Calculated properties

formula; symmetry; case; functional; remark; E_vac − E_VBM [eV]
Y2ScN3; P-3m1; (11-20) surface, 5.0 Å film; HSE; -; 3.17
monoclinic In₃P₂As(010) surface; Cc, #9; 12.6 Å film; GGA-PBEsol; -; 5.05
Ca₃SnSe₄; -; film, in (110) orientation,, about 12 Å thick ({100} on the underlying cubic axes); optPBE-vdW; -; 4.20
rhombohedral Cd₃ZnS₃Te(11-20) surface; R3m, #160; 4.1 Å film; GGA-PBEsol; -; 5.30
rhombohedral zinc hexafluorostannate(10-10) surface; R-3, #148; 7.6 Å film; WC; -; 7.97
monoclinic ordered Ba₀.₂Ca₀.₈Te(100) surface; C2/m, #12; 13.1 Å film; HSE; -; 5.42
orthorhombic perovskite barium hafnium sulfide(001) surface; -; 3.5 Å film; r²SCAN; -; 4.93
orthorhombic AGS(010) surface; -; 7.9 Å film; LDA; -; 6.05
ferrous fluoride; -; film, in (001) orientation,, about 10 Å thick; GGA-PBEsol; not the ground state; 5.09
Mn2SnF6; P-31m; (11-20) surface, 5.5 Å film; HSE03; -; 6.62
hexagonal Y₂CS(11-20) surface; P6₃/mmc, #194; 3.7 Å film; LDA; -; 3.61
rhombohedral ZnGa₄As₄S(11-20) surface; R3m, #160; 6.0 Å film; HSE; -; 5.56